* the reaction Sc(N(CH3)2)3(g) + SiH3Cl(g) → ScSi(s) + 3 CH3NCH2(g) + 5/2 H2(g) + HCl(g): CCSD(T) with measured sublimation enthalpies and rev-vdW-DF2's formation energy of the solid ΔH_rxn(298 K) 2.94 eV
* the reaction MoF5(g) + 5/4 SiHCl3(g) + 5/4 H2(g) → Mo(s) + 5/4 SiF4(g) + 15/4 HCl(g): ωB97M(2) with measured sublimation enthalpies (remark: the same calculation in ωB97M-V missed its lab check) ΔH_rxn(298 K) -4.12 eV